Task: estimate the RPBE on rescaled r²SCAN geometries result for a freestanding nanowire (growth direction [110], diameter 0.42 nm) of molybdenum in Im-3m, No. 229 (4 atoms per unit cell, T = 300 K, transport along the wire axis) (remark: not checked against measurements).
Answer: conductance in the ballistic limit (Fermi energy shifted by -0.2 eV) 3.99 G₀, conductance in the ballistic limit (Fermi energy shifted by -0.1 eV) 4.00 G₀, conductance in the ballistic limit (Fermi energy shifted by +0.1 eV) 4.35 G₀ and conductance in the ballistic limit (Fermi energy shifted by +0.2 eV) 4.74 G₀

Q: What does r2SCAN meta-GGA give for a freestanding nanowire (growth direction [100], diameter 1.28 nm) of titanium monoaluminide in P4/mmm, No. 123 (indices of the four-atom cell, 32 atoms per repeat (Al16Ti16), 300 K, axial current) (remark: not checked against measurements; magnetic here, unlike the bulk, perhaps spuriously)?
A: The conductance in the ballistic limit (Fermi energy shifted by -0.2 eV) is 4.39 G₀, the conductance in the ballistic limit (Fermi energy shifted by -0.1 eV) is 4.96 G₀, the conductance in the ballistic limit (Fermi energy shifted by +0.1 eV) is 3.19 G₀ and the conductance in the ballistic limit (Fermi energy shifted by +0.2 eV) is 3.89 G₀.

Task: estimate the PBEsol + non-self-consistent spin-orbit coupling on rescaled r²SCAN geometries result for a free-standing 0.45 nm diameter [100] nanowire of Pt2Si in I4/mmm (4 atoms per repeat, as Pt2Si2, 300 K, current along the wire) (remark: not checked against measurements).
Answer: conductance in the ballistic limit (Fermi energy shifted by -0.2 eV) 2.20 G₀, conductance in the ballistic limit (Fermi energy shifted by -0.1 eV) 1.75 G₀, conductance in the ballistic limit (Fermi energy shifted by +0.1 eV) 1.83 G₀ and conductance in the ballistic limit (Fermi energy shifted by +0.2 eV) 1.99 G₀

Q: What does r2SCAN meta-GGA give for a freestanding nanowire (growth direction [100], diameter 0.62 nm) of hafnium mononitride in Fm-3m, No. 225 (12 atoms per unit cell, composition Hf6N6, T = 300 K, transport along the wire axis) (remark: not checked against measurements)?
A: The ballistic conductance is 4.98 G₀, the conductance per unit cross-section in the ballistic limit is 1.27 ×10¹⁵ S/m², the ratio of ballistic conductance per cross-sectional area to that of the bulk is 1.18 and the conductivity relative to bulk at the same constant relaxation time is 0.835.

Task: estimate the PBEsol on rescaled r²SCAN geometries result for a freestanding nanowire (growth direction [010], diameter 0.77 nm) of Cu3Al in Pmmn, No. 59 (stoichiometry Al5Cu15, 20 atoms per cell along the wire, b longer than a, T = 300 K, current ∥ wire axis) (remark: not checked against measurements).
Answer: conductance in the ballistic limit (Fermi energy shifted by -0.2 eV) 5.64 G₀, conductance in the ballistic limit (Fermi energy shifted by -0.1 eV) 5.32 G₀, conductance in the ballistic limit (Fermi energy shifted by +0.1 eV) 6.03 G₀ and conductance in the ballistic limit (Fermi energy shifted by +0.2 eV) 7.12 G₀

Task: estimate the r2SCAN meta-GGA result for a freestanding nanowire (growth direction [111], diameter 0.63 nm) of triniobium aluminide in Pm-3n, No. 223 (16 atoms per unit cell, composition Al4Nb12, T = 300 K, transport along the wire axis) (remark: not checked against measurements; partly reconstructed from the ideal cut; magnetic here, unlike the bulk, perhaps spuriously; functionals differ widely on its moments; its moments gain little, and may vanish with more k-points; gapped, so only thermal carriers conduct and the value is very unsure).
Answer: ballistic conductance 0.288 G₀, conductance per unit cross-section in the ballistic limit 0.0713 ×10¹⁵ S/m², ratio of ballistic conductance per cross-sectional area to that of the bulk 0.0697, conductivity relative to bulk at the same constant relaxation time 0.0329 and fraction of the ballistic conductance carried by the more conductive spin channel 54 %

Q: What does r2SCAN meta-GGA give for a free-standing 0.59 nm diameter [110] nanowire of TaN in Fm-3m (8 atoms per repeat, as Ta4N4, 300 K, current along the wire) (remark: not checked against measurements; magnetic here, unlike the bulk, perhaps spuriously)?
A: The conductance in the ballistic limit (Fermi energy shifted by -0.2 eV) is 2.44 G₀, the conductance in the ballistic limit (Fermi energy shifted by -0.1 eV) is 2.01 G₀, the conductance in the ballistic limit (Fermi energy shifted by +0.1 eV) is 2.00 G₀ and the conductance in the ballistic limit (Fermi energy shifted by +0.2 eV) is 2.00 G₀.

Q: What does RPBE on rescaled r²SCAN geometries give for a freestanding nanowire (growth direction [001], diameter 0.42 nm) of zirconium disilicide in Cmcm, No. 63 (3 atoms per unit cell, composition ZrSi2, T = 300 K, transport along the wire axis) (remark: not checked against measurements; another spin state competes)?
A: The conductance in the ballistic limit (Fermi energy shifted by -0.2 eV) is 1.76 G₀, the conductance in the ballistic limit (Fermi energy shifted by -0.1 eV) is 1.50 G₀, the conductance in the ballistic limit (Fermi energy shifted by +0.1 eV) is 1.83 G₀ and the conductance in the ballistic limit (Fermi energy shifted by +0.2 eV) is 2.27 G₀.